Simulation summary

crystal	symmetry	case	method	remark	result
HfSbS4	-	F substituting for S (next to 2 Hf and 1 Sb) in a sheet, 1 in 24	r²SCAN	-	substitution energy -3.19 eV
monoclinic Pd2PtRu3Si3	Pm, No. 6	-	r²SCAN	-	lattice constant a 6.095 Å; lattice constant b 3.771 Å; lattice constant c 6.165 Å
Li2O	-	(311) film, about 14 Å thick, with Na for the outermost Li	HSEsol	-	ionization energy 3.50 eV
tetragonal CoFe7	P4/mmm, No. 123	Al incorporated on the Fe sublattice (AlFe) (site 1 of 4), 1 in 28	r²SCAN	-	density of states within about 0.4 eV of the Fermi level 0.565 states/eV per atom; spin polarisation near the Fermi level -36.81 %; net spin moment of the cell 75.41 μB; largest spin moment on one atom 2.682 μB
Sr8SnPbO12	R-3	-	MACE-MPA-0 (machine-learned potential)	-	volume 16.3 Å³/atom
Ti8Sn	I4/mmm	neutral Sn-on-Ti antisite (next to 2 Sn and 10 Ti), 27-atom cell, Sn-rich	DFT-LDA	doubtful: it includes the strain energy of another functional's geometry	formation energy -0.88 eV
Ba4ZnAl	P4/mmm	-	optB86b-vdW	-	density of states within about 0.4 eV of the Fermi level 0.977 states/eV per atom
InRh2Ta2	-	(001) film, about 8 Å thick (on the ordered crystal's own axes)	DFT-LDA	-	density of states within about 0.2 eV of the Fermi level 1.093 states/eV per atom
rhombohedral Al4Co3Pt	R3, No. 146	-	PET-OMat-S (machine-learned potential)	-	formation energy -0.57 eV/atom
monoclinic ordered Cd0.6Zn0.4Te	Cm, No. 8	-	r²SCAN+D3(BJ)-ATM	-	formation energy -0.53 eV/atom
tetragonal Al2FeMn4V	P4/mmm, No. 123	-	RPA@PBEsol	doubtful: it includes the strain energy of another functional's geometry	energy of mixing from Mn2FeAl and Mn2VAl in the Fm-3m structure 11.14 meV/atom
rhombohedral B2BaHfO6	R-3, No. 148	Sc incorporated on the Hf sublattice (ScHf), 1 in 4	mBEEF	-	net spin moment of the cell 0.999 μB; largest spin moment on one atom 0.079 μB
CrB-type niobium monoboride	-	Ga incorporated on the B sublattice (GaB), 1 in 14	r²SCAN	doubtful: two programs disagree under PBEsol	substitution energy 2.38 eV
hexagonal Al2Ti(10-10) surface	P63/mmc, No. 194	8.8 Å film	PET-OMAD-S (machine-learned potential)	-	surface energy 1.59 J/m2
ScNbPd14	P4/mmm	-	GGA-PBEsol	-	density of states within about 0.4 eV of the Fermi level 1.012 states/eV per atom
AlB2-type tungsten diboride	-	-	GGA-PBEsol	-	density of states within about 0.4 eV of the Fermi level 0.447 states/eV per atom